First-principles data

## rhombohedral AuPd2Pt [R-3m]
r²SCAN results
mean Bader charge (Pd): 0.08 e
mean Bader charge (Pt): -0.09 e
mean Bader charge (Au): -0.06 e

## tetragonal Br4Cl2SeTl2 [I4/mmm]
r2SCAN+rVV10 results
mean Bader charge (Tl): 0.76 e
mean Bader charge (Se): 1.01 e
mean Bader charge (Br): -0.38 e
mean Bader charge (Cl): -0.50 e